Calculated properties

Compound	Symmetry	System	Method	Lowest optical phonon at the zone centre (negative if imaginary) [cm⁻¹]
TiO	P-62m, no. 189	ε_biax = -0.8% in the (10-10) plane	GGA-PBEsol	255.7